Relaxed structures from a DFT study of Mn substituting for Si at the coincidence interface of C54 TiSi2(001) with Ta-terminated WC-type TaN(0001)

They can include metastable forms and reference structures, such as a clean host or a free molecule. Learned potentials proposed many of the starting structures, and made any amorphous part.

A slab (MnN57Si83Ta76Ti42, net moment 3.7 μB), relaxed in r2SCAN with the first 59 atoms held:
259
Lattice="11.873 4.1324 0 2.3153 12.3972 0 0 0 34.83" pbc="T T F"
N 11.844 4.145 13.745
N 8.96 4.377 13.738
N 6.085 4.59 13.733
N 10.556 6.762 13.746
N 7.686 6.989 13.722
N 4.837 7.207 13.717
N 1.982 7.398 13.747
N 12.201 9.172 13.735
N 6.466 9.595 13.705
N 3.54 9.807 13.711
N 9.671 14.342 13.713
N 4.454 2.196 13.775
N 1.575 2.393 13.783
N 3.201 4.788 13.755
N 9.325 9.377 13.777
N 10.945 11.767 13.788
N 8.063 11.978 13.762
N 5.159 12.203 13.761
N 12.563 14.166 13.763
Ta 7.452 3.585 15.12
Ta 4.952 8.907 15.101
Ta 4.6 3.892 15.247
Ta 1.677 4.059 15.21
Ta 11.893 5.793 15.221
Ta 8.993 6.063 15.205
Ta 6.201 6.26 15.228
Ta 3.402 6.442 15.21
Ta 10.73 8.451 15.205
Ta 7.803 8.623 15.22
Ta 2.095 9.028 15.248
Ta 12.369 10.837 15.216
Ta 6.556 11.261 15.179
Ta 3.634 11.432 15.209
Ta 11.091 13.462 15.218
Ta 8.157 13.649 15.183
Ta 2.965 1.464 15.34
Ta 9.436 11.041 15.331
Ta 12.641 15.888 15.252
Si 10.111 5.504 17.448
Si 2.297 7.098 17.423
Si 11.968 9.564 17.449
Si 7.32 9.838 17.435
Si 5.025 10.939 17.399
Si 9.688 13.972 17.405
Si 5.088 2.686 17.46
Si 5.08 5.472 17.479
Si 7.348 7.04 17.46
Si 12.4 7.008 17.458
Ti 7.539 4.386 17.619
Ti 4.884 8.118 17.614
Si 2.646 9.87 17.597
Si 12.076 15.005 17.581
Ti 2.792 4.176 17.679
Ti 9.619 8.371 17.657
Ti 11.904 12.332 17.666
Ti 2.766 12.532 17.655
Ti 7.364 12.45 17.655
Si 2.771 1.491 17.88
Si 9.625 11.016 17.877
Ta 2.973 1.469 6.51
Ta 7.47 3.642 6.503
Ta 4.588 3.86 6.506
Ta 1.707 4.078 6.509
Ta 11.966 5.819 6.509
Ta 9.086 6.036 6.503
Ta 6.204 6.253 6.5
Ta 3.323 6.47 6.504
Ta 10.701 8.429 6.508
Ta 7.821 8.647 6.503
Ta 4.939 8.864 6.5
Ta 2.058 9.081 6.504
Ta 12.316 10.82 6.508
Ta 9.436 11.039 6.509
Ta 6.555 11.258 6.505
Ta 3.674 11.475 6.505
Ta 11.05 13.43 6.507
Ta 8.169 13.648 6.508
Ta 12.666 15.823 6.505
N 4.471 2.192 7.983
N 1.591 2.411 7.985
N 11.849 4.152 7.981
N 8.969 4.368 7.977
N 6.087 4.585 7.976
N 3.206 4.802 7.981
N 10.585 6.762 7.981
N 7.704 6.979 7.975
N 4.822 7.195 7.973
N 1.941 7.413 7.979
N 12.2 9.153 7.983
N 9.32 9.373 7.98
N 6.439 9.59 7.975
N 3.556 9.807 7.976
N 10.934 11.763 7.983
N 8.055 11.981 7.981
N 5.172 12.2 7.981
N 12.549 14.155 7.979
N 9.668 14.371 7.98
Ta 2.971 1.469 9.411
Ta 7.468 3.642 9.397
Ta 4.586 3.858 9.404
Ta 1.707 4.077 9.408
Ta 11.964 5.819 9.407
Ta 9.084 6.036 9.399
Ta 6.204 6.253 9.394
Ta 3.322 6.469 9.399
Ta 10.7 8.429 9.405
Ta 7.821 8.647 9.398
Ta 4.939 8.864 9.391
Ta 2.058 9.08 9.4
Ta 12.316 10.82 9.406
Ta 9.436 11.039 9.409
Ta 6.554 11.258 9.401
Ta 3.672 11.475 9.401
Ta 11.05 13.429 9.404
Ta 8.168 13.647 9.404
Ta 12.665 15.823 9.402
N 4.823 7.195 10.845
N 6.442 9.592 10.846
N 3.554 9.808 10.849
N 4.466 2.191 10.867
N 1.59 2.409 10.869
N 11.846 4.152 10.86
N 8.968 4.368 10.852
N 6.084 4.584 10.852
N 3.205 4.799 10.859
N 10.582 6.762 10.859
N 7.703 6.98 10.851
N 1.944 7.412 10.858
N 12.2 9.154 10.862
N 9.322 9.376 10.861
N 10.935 11.761 10.864
N 8.057 11.98 10.861
N 5.171 12.204 10.863
N 12.551 14.155 10.859
N 9.668 14.368 10.854
Ta 2.965 1.468 12.334
Ta 7.467 3.639 12.29
Ta 4.583 3.855 12.313
Ta 1.704 4.075 12.317
Ta 11.957 5.819 12.316
Ta 9.082 6.037 12.303
Ta 6.2 6.252 12.294
Ta 3.327 6.465 12.303
Ta 10.699 8.433 12.312
Ta 7.825 8.654 12.299
Ta 4.942 8.866 12.28
Ta 2.059 9.081 12.307
Ta 12.321 10.821 12.314
Ta 9.443 11.039 12.332
Ta 6.557 11.261 12.303
Ta 3.67 11.477 12.304
Ta 11.054 13.424 12.311
Ta 8.168 13.643 12.307
Ta 12.662 15.821 12.311
Ti 3.794 6.251 19.623
Ti 8.615 6.258 19.618
Si 8.681 3.51 19.703
Si 10.97 4.832 19.72
Si 1.406 4.874 19.696
Si 6.188 4.85 19.684
Si 10.999 7.625 19.673
Si 6.23 7.663 19.699
Si 3.723 8.987 19.712
Ti 6.152 10.377 19.702
Si 13.295 11.802 19.726
Ti 8.561 14.518 19.708
Ti 1.458 2.141 19.803
Si 3.913 3.475 19.779
Si 8.487 9.027 19.774
Ti 10.947 10.355 19.795
Si 3.85 11.773 19.798
Si 8.53 11.789 19.831
Si 6.187 13.101 19.834
Si 10.86 13.119 19.799
Ti 13.296 14.515 19.778
Si 6.268 3.529 21.844
Si 3.787 4.881 21.837
Si 8.556 4.875 21.819
Ti 6.193 6.25 21.835
Si 3.848 7.627 21.843
Si 8.609 7.629 21.838
Si 1.454 0.718 21.899
Ti 3.853 2.125 21.917
Si 1.504 3.543 21.895
Ti 1.429 6.254 21.867
Ti 10.968 6.252 21.852
Si 6.117 8.975 21.87
Si 10.898 8.957 21.888
Ti 3.798 10.356 21.893
Ti 8.54 10.376 21.919
Si 6.197 11.742 21.915
Si 10.947 11.774 21.894
Si 13.27 13.12 21.892
Si 8.514 13.152 21.903
Ti 10.928 14.535 21.875
Si 13.326 15.907 21.888
Si 7.426 5.578 23.948
Si 0.304 1.445 23.991
Si 2.606 2.801 24.021
Si 7.369 2.795 23.961
Ti 5.024 4.187 23.97
Ti 9.772 4.189 23.992
Si 2.676 5.569 23.984
Si 4.977 6.932 23.999
Si 9.734 6.921 23.989
Ti 2.632 8.314 24.005
Ti 7.386 8.32 23.989
Ti 12.136 8.324 24.007
Si 9.794 9.697 24
Si 2.576 11.056 24.001
Si 7.321 11.061 24.039
Si 12.095 11.078 24.008
Ti 4.97 12.445 24.03
Ti 9.73 12.445 24.007
Si 7.373 13.816 24.029
Si 12.14 13.834 24.015
Si 5.03 9.717 24.054
Si 5.011 2.799 26.107
Ti 7.413 4.187 26.078
Si 5.087 5.547 26.116
Si 2.622 6.907 26.114
Si 7.399 6.897 26.102
Si 12.123 6.92 26.12
Ti 9.755 8.316 26.147
Si 7.372 9.692 26.143
Si 12.154 9.715 26.127
Si 9.719 11.053 26.124
Ti 2.584 12.454 26.12
Si 9.724 13.861 26.104
Si 12.044 15.206 26.134
Si 2.66 1.438 26.176
Ti 2.652 4.199 26.165
Si 9.849 5.552 26.16
Ti 4.995 8.291 26.219
Si 2.612 9.724 26.16
Si 4.902 11.106 26.221
Ti 12.113 12.446 26.194
Ti 7.341 12.451 26.212
Si 3.957 3.427 28.223
Si 1.343 4.976 28.247
Ti 3.897 6.234 28.213
Si 6.381 7.501 28.23
Si 11.032 7.6 28.214
Ti 10.947 10.399 28.248
Si 8.683 11.684 28.243
Si 10.726 13.194 28.218
Ti 8.489 14.477 28.247
Ti 1.458 2.241 28.287
Si 8.558 3.551 28.257
Si 6.238 4.797 28.264
Si 11.007 4.787 28.336
Ti 8.641 6.228 28.263
Si 1.684 7.58 28.258
Si 8.466 9.022 28.265
Si 3.673 9.23 28.316
Ti 6.169 10.352 28.262
Si 5.877 13.06 28.316
Ti 13.138 14.426 28.269
Mn 3.689 11.773 28.519

A slab (MnN57Si83Ta76Ti42, net moment 0.5 μB), relaxed in r2SCAN with the first 59 atoms held:
259
Lattice="11.873 4.1324 0 2.3153 12.3972 0 0 0 34.83" pbc="T T F"
N 11.844 4.145 13.745
N 8.96 4.377 13.738
N 6.085 4.59 13.733
N 10.556 6.762 13.746
N 7.686 6.989 13.722
N 4.837 7.207 13.717
N 1.982 7.398 13.747
N 12.201 9.172 13.735
N 6.466 9.595 13.705
N 3.54 9.807 13.711
N 9.671 14.342 13.713
N 4.454 2.196 13.775
N 1.575 2.393 13.783
N 3.201 4.788 13.755
N 9.325 9.377 13.777
N 10.945 11.767 13.788
N 8.063 11.978 13.762
N 5.159 12.203 13.761
N 12.563 14.166 13.763
Ta 7.452 3.585 15.12
Ta 4.952 8.907 15.101
Ta 4.6 3.892 15.247
Ta 1.677 4.059 15.21
Ta 11.893 5.793 15.221
Ta 8.993 6.063 15.205
Ta 6.201 6.26 15.228
Ta 3.402 6.442 15.21
Ta 10.73 8.451 15.205
Ta 7.803 8.623 15.22
Ta 2.095 9.028 15.248
Ta 12.369 10.837 15.216
Ta 6.556 11.261 15.179
Ta 3.634 11.432 15.209
Ta 11.091 13.462 15.218
Ta 8.157 13.649 15.183
Ta 2.965 1.464 15.34
Ta 9.436 11.041 15.331
Ta 12.641 15.888 15.252
Si 10.111 5.504 17.448
Si 2.297 7.098 17.423
Si 11.968 9.564 17.449
Si 7.32 9.838 17.435
Si 5.025 10.939 17.399
Si 9.688 13.972 17.405
Si 5.088 2.686 17.46
Si 5.08 5.472 17.479
Si 7.348 7.04 17.46
Si 12.4 7.008 17.458
Ti 7.539 4.386 17.619
Ti 4.884 8.118 17.614
Si 2.646 9.87 17.597
Si 12.076 15.005 17.581
Ti 2.792 4.176 17.679
Ti 9.619 8.371 17.657
Ti 11.904 12.332 17.666
Ti 2.766 12.532 17.655
Ti 7.364 12.45 17.655
Si 2.771 1.491 17.88
Si 9.625 11.016 17.877
Mn 9.537 12.703 4.317
Ta 2.973 1.47 6.508
Ta 7.47 3.648 6.491
Ta 4.588 3.858 6.505
Ta 1.711 4.078 6.509
Ta 11.966 5.819 6.501
Ta 9.084 6.04 6.503
Ta 6.207 6.255 6.497
Ta 3.324 6.466 6.5
Ta 10.699 8.429 6.506
Ta 7.822 8.648 6.501
Ta 4.936 8.865 6.496
Ta 2.057 9.081 6.503
Ta 12.32 10.817 6.496
Ta 9.434 11.019 6.52
Ta 6.55 11.255 6.493
Ta 3.672 11.471 6.505
Ta 11.068 13.438 6.517
Ta 8.152 13.66 6.519
Ta 12.667 15.822 6.503
N 4.46 2.2 7.986
N 1.591 2.409 7.981
N 11.847 4.153 7.977
N 8.969 4.372 7.972
N 6.088 4.588 7.971
N 3.207 4.802 7.979
N 10.586 6.762 7.977
N 7.703 6.98 7.973
N 4.822 7.195 7.97
N 1.944 7.41 7.973
N 12.203 9.151 7.978
N 9.32 9.36 7.984
N 6.436 9.59 7.969
N 3.556 9.806 7.974
N 10.941 11.758 7.981
N 8.047 11.978 7.979
N 5.169 12.199 7.976
N 12.56 14.161 7.982
N 9.669 14.379 7.978
Ta 2.97 1.468 9.412
Ta 7.468 3.642 9.396
Ta 4.587 3.86 9.405
Ta 1.707 4.077 9.408
Ta 11.964 5.819 9.405
Ta 9.084 6.036 9.399
Ta 6.204 6.253 9.394
Ta 3.323 6.469 9.399
Ta 10.701 8.428 9.406
Ta 7.82 8.647 9.399
Ta 4.938 8.864 9.391
Ta 2.058 9.08 9.402
Ta 12.316 10.82 9.405
Ta 9.436 11.039 9.411
Ta 6.553 11.258 9.4
Ta 3.672 11.475 9.401
Ta 11.05 13.429 9.406
Ta 8.168 13.647 9.407
Ta 12.665 15.824 9.403
N 4.823 7.195 10.844
N 6.442 9.593 10.846
N 3.554 9.808 10.848
N 4.465 2.192 10.867
N 1.59 2.408 10.868
N 11.846 4.152 10.859
N 8.968 4.368 10.851
N 6.085 4.584 10.852
N 3.205 4.799 10.859
N 10.582 6.762 10.858
N 7.703 6.98 10.851
N 1.944 7.412 10.857
N 12.2 9.154 10.862
N 9.322 9.376 10.861
N 10.935 11.761 10.864
N 8.057 11.98 10.861
N 5.17 12.204 10.862
N 12.552 14.155 10.86
N 9.668 14.369 10.854
Ta 2.965 1.468 12.334
Ta 7.467 3.639 12.29
Ta 4.583 3.855 12.313
Ta 1.704 4.075 12.317
Ta 11.957 5.819 12.315
Ta 9.082 6.037 12.302
Ta 6.201 6.252 12.294
Ta 3.327 6.465 12.303
Ta 10.699 8.433 12.312
Ta 7.825 8.654 12.299
Ta 4.942 8.866 12.28
Ta 2.059 9.081 12.307
Ta 12.321 10.821 12.313
Ta 9.442 11.039 12.332
Ta 6.557 11.261 12.302
Ta 3.67 11.477 12.304
Ta 11.054 13.424 12.311
Ta 8.168 13.643 12.307
Ta 12.662 15.821 12.311
Ti 3.791 6.25 19.623
Ti 8.613 6.257 19.618
Si 8.685 3.513 19.703
Si 6.184 4.849 19.687
Si 10.97 4.839 19.723
Si 1.404 4.871 19.694
Si 11 7.623 19.68
Si 6.228 7.66 19.699
Si 3.725 8.989 19.709
Ti 6.154 10.377 19.698
Si 13.293 11.804 19.723
Ti 8.564 14.52 19.711
Ti 1.46 2.143 19.803
Si 3.916 3.477 19.781
Si 8.487 9.025 19.774
Ti 10.945 10.354 19.797
Si 3.854 11.778 19.794
Si 8.53 11.792 19.83
Si 6.19 13.105 19.834
Si 10.864 13.121 19.801
Ti 13.298 14.518 19.778
Si 3.782 4.88 21.841
Si 8.552 4.879 21.828
Ti 6.195 6.247 21.84
Si 3.843 7.63 21.837
Si 8.609 7.624 21.841
Si 1.449 0.723 21.9
Ti 3.852 2.128 21.92
Si 1.505 3.542 21.9
Si 6.273 3.528 21.857
Ti 1.431 6.249 21.858
Ti 10.971 6.251 21.87
Si 6.121 8.973 21.857
Si 10.897 8.956 21.892
Ti 3.795 10.364 21.884
Ti 8.546 10.372 21.915
Si 6.199 11.741 21.904
Si 10.946 11.776 21.89
Si 13.274 13.12 21.884
Si 8.52 13.152 21.905
Ti 10.922 14.543 21.876
Si 13.325 15.907 21.89
Si 0.31 1.432 24.025
Si 2.603 2.8 24.034
Si 7.371 2.795 24.003
Ti 5.017 4.186 23.973
Ti 9.775 4.196 23.991
Si 2.661 5.569 24.004
Si 7.424 5.566 23.978
Si 4.968 6.931 23.97
Si 9.723 6.93 23.996
Ti 2.628 8.322 24.011
Ti 7.374 8.315 23.983
Ti 12.128 8.309 24.01
Si 5.029 9.728 24.021
Si 9.785 9.687 24.019
Si 2.583 11.078 24.018
Si 7.337 11.07 24.023
Si 12.096 11.057 23.979
Ti 9.742 12.449 24.012
Ti 4.981 12.455 24.009
Si 7.385 13.829 24.02
Si 12.143 13.848 23.98
Si 5.063 2.8 26.098
Si 9.806 5.55 26.134
Si 5.011 5.571 26.099
Si 2.555 6.926 26.128
Si 7.332 6.927 26.111
Si 12.126 6.938 26.133
Ti 4.975 8.285 26.147
Si 7.328 9.727 26.121
Si 12.111 9.723 26.117
Si 9.698 11.049 26.139
Si 4.93 11.078 26.146
Ti 12.117 12.446 26.096
Si 9.799 13.819 26.148
Si 12.113 15.18 26.115
Si 2.696 1.407 26.181
Ti 2.64 4.183 26.2
Ti 7.409 4.188 26.168
Ti 9.714 8.312 26.193
Si 2.683 9.731 26.185
Ti 2.624 12.454 26.197
Ti 7.377 12.466 26.176
Ti 1.465 2.163 28.244
Si 3.997 3.264 28.212
Si 8.735 3.454 28.221
Si 1.253 4.925 28.236
Si 6.016 4.917 28.226
Ti 3.745 6.201 28.221
Ti 8.567 6.261 28.216
Si 11.054 7.566 28.24
Ti 6.048 10.379 28.238
Ti 8.607 14.525 28.238
Si 10.86 4.91 28.257
Si 6.256 7.54 28.25
Si 1.446 7.673 28.263
Si 3.718 8.982 28.321
Si 8.328 9.115 28.259
Ti 10.898 10.366 28.277
Si 8.693 11.785 28.254
Si 5.955 13.039 28.29
Si 10.994 13.103 28.284
Ti 13.302 14.507 28.268

A slab (MnN57Si83Ta76Ti42, net moment 3.7 μB), relaxed in r2SCAN with the first 59 atoms held:
259
Lattice="11.873 4.1324 0 2.3153 12.3972 0 0 0 34.83" pbc="T T F"
N 11.844 4.145 13.745
N 8.96 4.377 13.738
N 6.085 4.59 13.733
N 10.556 6.762 13.746
N 7.686 6.989 13.722
N 4.837 7.207 13.717
N 1.982 7.398 13.747
N 12.201 9.172 13.735
N 6.466 9.595 13.705
N 3.54 9.807 13.711
N 9.671 14.342 13.713
N 4.454 2.196 13.775
N 1.575 2.393 13.783
N 3.201 4.788 13.755
N 9.325 9.377 13.777
N 10.945 11.767 13.788
N 8.063 11.978 13.762
N 5.159 12.203 13.761
N 12.563 14.166 13.763
Ta 7.452 3.585 15.12
Ta 4.952 8.907 15.101
Ta 4.6 3.892 15.247
Ta 1.677 4.059 15.21
Ta 11.893 5.793 15.221
Ta 8.993 6.063 15.205
Ta 6.201 6.26 15.228
Ta 3.402 6.442 15.21
Ta 10.73 8.451 15.205
Ta 7.803 8.623 15.22
Ta 2.095 9.028 15.248
Ta 12.369 10.837 15.216
Ta 6.556 11.261 15.179
Ta 3.634 11.432 15.209
Ta 11.091 13.462 15.218
Ta 8.157 13.649 15.183
Ta 2.965 1.464 15.34
Ta 9.436 11.041 15.331
Ta 12.641 15.888 15.252
Si 10.111 5.504 17.448
Si 2.297 7.098 17.423
Si 11.968 9.564 17.449
Si 7.32 9.838 17.435
Si 5.025 10.939 17.399
Si 9.688 13.972 17.405
Si 5.088 2.686 17.46
Si 5.08 5.472 17.479
Si 7.348 7.04 17.46
Si 12.4 7.008 17.458
Ti 7.539 4.386 17.619
Ti 4.884 8.118 17.614
Si 2.646 9.87 17.597
Si 12.076 15.005 17.581
Ti 2.792 4.176 17.679
Ti 9.619 8.371 17.657
Ti 11.904 12.332 17.666
Ti 2.766 12.532 17.655
Ti 7.364 12.45 17.655
Si 2.771 1.491 17.88
Si 9.625 11.016 17.877
Ta 2.973 1.469 6.51
Ta 7.47 3.642 6.503
Ta 4.588 3.86 6.506
Ta 1.707 4.078 6.509
Ta 11.966 5.819 6.509
Ta 9.086 6.036 6.503
Ta 6.204 6.253 6.5
Ta 3.323 6.47 6.504
Ta 10.701 8.429 6.508
Ta 7.821 8.647 6.503
Ta 4.939 8.864 6.5
Ta 2.058 9.081 6.504
Ta 12.316 10.82 6.508
Ta 9.436 11.039 6.509
Ta 6.555 11.258 6.505
Ta 3.674 11.475 6.505
Ta 11.05 13.43 6.507
Ta 8.169 13.648 6.508
Ta 12.666 15.823 6.505
N 4.471 2.192 7.983
N 1.591 2.411 7.985
N 11.849 4.152 7.981
N 8.969 4.368 7.977
N 6.086 4.585 7.976
N 3.206 4.802 7.981
N 10.585 6.762 7.981
N 7.704 6.979 7.975
N 4.822 7.195 7.973
N 1.941 7.413 7.979
N 12.2 9.153 7.983
N 9.32 9.373 7.98
N 6.439 9.59 7.975
N 3.556 9.807 7.976
N 10.934 11.763 7.983
N 8.055 11.981 7.981
N 5.172 12.2 7.981
N 12.549 14.155 7.979
N 9.668 14.371 7.98
Ta 2.971 1.469 9.411
Ta 7.468 3.642 9.397
Ta 4.586 3.858 9.404
Ta 1.707 4.077 9.408
Ta 11.964 5.819 9.407
Ta 9.084 6.036 9.399
Ta 6.204 6.253 9.394
Ta 3.322 6.469 9.399
Ta 10.7 8.429 9.405
Ta 7.821 8.647 9.398
Ta 4.939 8.864 9.391
Ta 2.058 9.08 9.4
Ta 12.316 10.82 9.406
Ta 9.436 11.039 9.409
Ta 6.554 11.258 9.401
Ta 3.672 11.475 9.401
Ta 11.05 13.429 9.404
Ta 8.168 13.647 9.404
Ta 12.665 15.823 9.402
N 4.823 7.195 10.845
N 6.442 9.592 10.846
N 3.554 9.808 10.849
N 4.466 2.191 10.867
N 1.59 2.408 10.869
N 11.846 4.152 10.86
N 8.968 4.368 10.852
N 6.084 4.584 10.852
N 3.205 4.799 10.859
N 10.582 6.762 10.859
N 7.703 6.98 10.851
N 1.944 7.412 10.858
N 12.2 9.154 10.862
N 9.322 9.376 10.861
N 10.935 11.761 10.864
N 8.057 11.98 10.861
N 5.171 12.204 10.863
N 12.551 14.155 10.859
N 9.668 14.368 10.854
Ta 2.965 1.468 12.334
Ta 7.467 3.639 12.29
Ta 4.583 3.855 12.313
Ta 1.704 4.075 12.317
Ta 11.957 5.819 12.316
Ta 9.081 6.037 12.303
Ta 6.2 6.252 12.294
Ta 3.327 6.465 12.303
Ta 10.699 8.433 12.312
Ta 7.825 8.654 12.299
Ta 4.942 8.866 12.28
Ta 2.059 9.081 12.307
Ta 12.321 10.821 12.314
Ta 9.443 11.039 12.332
Ta 6.557 11.261 12.303
Ta 3.67 11.477 12.304
Ta 11.054 13.424 12.311
Ta 8.168 13.643 12.307
Ta 12.662 15.821 12.311
Ti 3.788 6.245 19.62
Ti 8.613 6.255 19.62
Si 8.686 3.514 19.708
Si 6.183 4.846 19.69
Si 10.972 4.842 19.723
Si 1.401 4.864 19.703
Si 11.001 7.623 19.686
Si 6.227 7.651 19.694
Si 3.723 8.984 19.704
Ti 6.154 10.376 19.693
Si 13.291 11.801 19.723
Ti 8.565 14.521 19.712
Ti 1.459 2.149 19.804
Si 3.918 3.478 19.779
Si 8.488 9.023 19.772
Ti 10.942 10.353 19.801
Si 3.854 11.783 19.79
Si 8.531 11.796 19.831
Si 6.194 13.109 19.83
Si 10.865 13.123 19.804
Ti 13.3 14.52 19.776
Si 3.782 4.875 21.841
Si 8.55 4.875 21.839
Ti 6.2 6.244 21.842
Si 3.844 7.621 21.826
Si 8.611 7.623 21.842
Si 6.129 8.968 21.845
Si 1.45 0.728 21.894
Ti 3.845 2.132 21.915
Si 1.518 3.534 21.931
Si 6.27 3.53 21.865
Ti 10.975 6.248 21.878
Ti 1.43 6.25 21.861
Si 10.901 8.951 21.901
Ti 3.79 10.364 21.872
Ti 8.548 10.369 21.91
Si 6.197 11.741 21.887
Si 10.938 11.776 21.895
Si 13.266 13.123 21.877
Si 8.508 13.16 21.914
Ti 10.912 14.544 21.885
Si 13.321 15.912 21.89
Si 0.346 1.433 24.048
Si 7.366 2.808 24.026
Ti 5.013 4.189 23.985
Ti 9.778 4.195 24.001
Si 2.651 5.553 24.001
Si 7.432 5.567 24.002
Si 4.962 6.916 23.959
Si 9.717 6.925 23.995
Ti 2.623 8.306 23.984
Ti 7.367 8.302 23.983
Ti 12.118 8.305 24.038
Si 5.019 9.706 23.973
Si 9.779 9.691 24.023
Si 2.575 11.061 24.007
Si 7.329 11.057 24.003
Si 12.085 11.053 23.982
Ti 4.989 12.439 23.982
Ti 9.726 12.449 24.018
Si 7.33 13.839 24.032
Si 12.135 13.834 23.977
Si 2.615 2.749 24.094
Si 4.997 2.768 26.111
Si 5.001 5.58 26.109
Si 9.782 5.59 26.134
Si 2.55 6.943 26.129
Si 7.3 6.935 26.131
Ti 4.982 8.312 26.097
Si 2.691 9.698 26.128
Si 7.364 9.72 26.122
Si 12.081 9.725 26.136
Si 4.981 11.103 26.13
Ti 7.399 12.433 26.138
Ti 12.104 12.447 26.098
Si 12.097 15.161 26.11
Ti 2.623 4.239 26.21
Ti 7.392 4.187 26.22
Si 12.205 6.888 26.193
Ti 9.726 8.302 26.176
Si 9.682 11.05 26.152
Ti 2.532 12.414 26.194
Si 9.781 13.829 26.154
Mn 2.667 1.426 26.363
Si 3.915 3.18 28.242
Si 5.958 4.912 28.245
Ti 3.699 6.161 28.238
Ti 8.496 6.253 28.233
Si 8.39 9.02 28.236
Si 4.053 11.933 28.227
Ti 13.418 14.568 28.228
Si 8.784 3.349 28.271
Si 10.752 4.944 28.289
Si 1.223 5 28.261
Si 6.101 7.569 28.288
Si 11.036 7.592 28.269
Si 3.8 8.821 28.311
Ti 6.12 10.316 28.296
Ti 10.874 10.425 28.297
Si 8.552 11.737 28.285
Si 13.276 11.855 28.293
Si 11.022 13.128 28.306
Ti 8.608 14.536 28.259
Ti 1.444 2.199 28.474
Si 6.341 13.007 28.47
